Formula & Space group & Case & Functional & Remark & Result \\
\hline
RhAl & Pm-3m & Ta on Al's site, rich limits set by the pure elements or spontaneous vacancies, ignoring other compounds & PBEsol on r2SCAN geometries & not checked against measurements; may not be converged with the cell's size & Ta impurity formation energy in the Rh-rich limit, referenced to bulk Ta -0.30 eV; Ta impurity formation energy in the Al-rich limit, referenced to bulk Ta 1.64 eV \\
4H-carborundum & P6_3mc, #186 & (Va(C)–O(C)) defect complex, on the hexagonal site of C and the quasi-cubic site of C, net spin 1 μB at charge +3 and 0 μB at charge +2 & DD-r2SCAN & one charge is never the lowest (negative U); the pair isn't bound at some charges; such values missed their lab check & photoluminescence linewidth at 0 K for recombination of a conduction-band electron with the defect in charge state +3 0.43 eV \\